Simulation summary

The point defect Seᵢ (q = 0) in ordered PtS₀.₅SeTe₀.₅ (Pm) (24 atoms per supercell) was studied in r2SCAN+D3(BJ), where its mean density of states in a window of roughly ±0.4 eV centred on E_F equals 0.242 states/eV per atom.

The point defect Ga_Al (site 2 of 3) in Al₃NiPt₂ (R3m) (x_Ga = 16.7%) was studied in DFT-PBEsol, where its mean density of states in a window of roughly ±0.4 eV centred on E_F equals 0.495 states/eV per atom.

Within SOGGA11, Bi₃In₄SbSn₄ (P3m1) (remark: doubtful: it includes the strain energy of another functional's geometry) is found to have an E_f of -0.07 eV/atom.

ordered Li₂RhAl₀.₂₅Ga₀.₇₅ (P-43m) was studied in DFT-PBEsol, where its mean density of states in a window of roughly ±0.4 eV centred on E_F equals 0.309 states/eV per atom and its mixing energy relative to Li₂RhGa and Li₂RhAl in the F-43m structure equals -0.802 meV per atom.

Within DFT-PBEsol, Heusler ScCu2Ga (Fm-3m) is found to have a mean density of states in a window of roughly ±0.4 eV centred on E_F of 0.350 states/eV per atom.

Within vdW-DF3-opt2, the (110) facet of AgPdSc₂ (Fm-3m) (slab thickness = 9.4 Å) (remark: doubtful: it includes the strain energy of another functional's geometry) is found to have a γ_surf of 1.34 J m-2.

Pb₄Se₂SnTe₃ (Imm2) was studied in DFT-HSE06, where its E_f equals -0.46 eV/atom.

HfS₂SeTaTe₅Ti₂ (Pm) was studied in rVV10, where its atomic volume equals 26.5 Å^3/atom.

Within MACE-MPA-0 (machine-learned potential), Cr₂₁Nb₂V (C2/m) is found to have a Hill shear modulus of 100.1 GPa, a VRH Young's modulus of 262.1 GPa, a highest Γ-point phonon frequency of the simulation cell of 337.2 cm^-1, a mixing energy relative to VCr₇ and NbCr₇ in the P4/mmm structure of 1.641 meV per atom, a Poisson's ratio (Voigt–Reuss–Hill average) of 0.308 and a polycrystalline longitudinal elastic wave velocity v_l of 7.007 km s⁻¹.

A neutral Sr-on-Ba antisite (12-fold site) in Ba3SrTa2O9 (P63/m) (30-atom cell) was studied in DFT-r2SCAN, where its mean outward relaxation of the nearest neighbours around the defect equals -0.006 Å and its displacement d_max of the most displaced host atom equals 0.141 Å.

Within DFT-r2SCAN, the point defect Hf_Nb in CGaNbTi (P-6m2) (on 1 of 8 sublattice sites) is found to have a mean density of states in a window of roughly ±0.4 eV centred on E_F of 0.309 states/eV per atom.

Within r2SCAN+rVV10, the (010) facet of CrF₄Na₂ (P2₁/c) (slab thickness = 18.7 Å) is found to have an ionization potential (IP) of 2.68 eV.

Within DFT-PBEsol, a neutral Hf-on-Al antisite in Hf6MoAl (C2/m) (32-atom cell, from the pure elements) is found to have a ΔE_f of 2.17 eV.

The point defect Cd_Si in B20 NiSi (on 1 of 16 sublattice sites) was studied in DFT (LDA) (remark: doubtful: it includes the strain energy of another functional's geometry), where its substitution energy E_sub equals 0.38 eV.

The point defect V_La (q = 0) in Al₄LaPd₂Rh (R-3m) (32 atoms per supercell) was studied in HSEsol, where its mean density of states in a window of roughly ±0.4 eV centred on E_F equals 0.361 states/eV per atom.

Within TM, the point defect Cd_In (site 2 of 3) in ordered In₀.₅Ga₀.₂₅Al₀.₂₅Sb (P-4m2) (on 1 of 8 sublattice sites) (remark: doubtful) is found to have a net spin magnetisation per cell of 0.404 μB and a maximum spin magnetic moment on a single atom of 0.037 μB.